First-principles data

| crystal | system | theory | remark | result |
|---|---|---|---|---|
| amorphous Si₂N₂O surface model with NH₂, OH and NH groups at respective areal densities of 1.7, 3.4 and 3.4 nm⁻² | reaction N-H* + PH3 → N-PH2* + H2, 1.18 nm² cell | optB88-vdW//r2SCAN+rVV10 | not checked against measurements; its edge-sharing tetrahedra may be unusually reactive; one patch of a glass that a learned potential made; the slab has a lower form | ΔE_rxn (separated reactants → adsorbed products) 0.11 eV; ΔE_rxn (separated reactants → separated products) 0.18 eV; desorption energy E_des of the gas-phase product 0.07 eV |
| decomposition of surface-bound O₂ to 2 surface-bound oxygen atoms on Rh(111) already carrying 4.0 Cl per nm² | 1.01 nm² cell | rev-vdW-DF2 | not checked against measurements | reaction energy E_rxn, non-interacting separate adsorbates -2.19 eV |
| CH₃N(CH₂)CH₂CN(CH₃)CH₃* → CH₃N(CH)CH₂CN(CH₃)CH₃* + H* on Ni(111) | - | optB88-vdW//rev-vdW-DF2 | not checked against measurements | reaction energy E_rxn, non-interacting separate adsorbates 0.15 eV |
| amorphous Al₂O₃ with 7.2 OH per 100 Å² of surface | reaction BuPO3H2 → O2P(OH)Bu* + H* (by O-H scission; BuPO3H2 = butylphosphonic acid), 1.11 nm² cell | rev-vdW-DF2//r2SCAN+rVV10 | not checked against measurements; one patch of a glass that a learned potential made; other bonds change too; the slab has a lower form | ΔE, separated reactants → adsorbed products, annealed surface -2.06 eV |